First-principles data

## interstitial F at the asymmetric 52.2° grain boundary (3 -4 0)/(2 -11 10) (Σ75) in fcc Cu, site ranked 9 of 62 from the most stable by a learned potential, 1.04 solute atoms per nm²
RPBE results
remark: not checked against measurements
segregation energy E_seg, referenced to the lowest-energy site in bulk Cu (negative means segregation is favorable): -0.81 eV